K3CeBr7 [Cm]
functional: r2SCAN+rVV10
volume: 35.4 Å³/atom

Ba4ZnNb3O12 [No. 229]
functional: DFT (r2SCAN)
volume: 13.8 Å³/atom

Ti2Pt8Si [No. 71]
functional: DFT (r2SCAN)
volume: 15.3 Å³/atom

BaMgS2 [No. 14]
functional: r2SCAN+rVV10
volume: 25.3 Å³/atom

MgCo6GaC2 [No. 225]
functional: DFT (r2SCAN)
volume: 10.5 Å³/atom

Mn3GeN [No. 140]
functional: DFT (r2SCAN)
volume: 12.5 Å³/atom

Lu3As2Se [No. 164]
functional: DFT (r2SCAN)
volume: 22.7 Å³/atom

Tl2DyInI6 [No. 146]
functional: r2SCAN+rVV10
volume: 44.3 Å³/atom

La7CoPt4 [No. 8]
functional: DFT (r2SCAN)
volume: 28.8 Å³/atom

HfZrZn6 [No. 187]
functional: DFT (r2SCAN)
volume: 15.8 Å³/atom

Sc4NiRh2Zn [No. 166]
functional: DFT (r2SCAN)
volume: 16.8 Å³/atom

Y6C3Te [No. 11]
functional: DFT (r2SCAN)
volume: 22.1 Å³/atom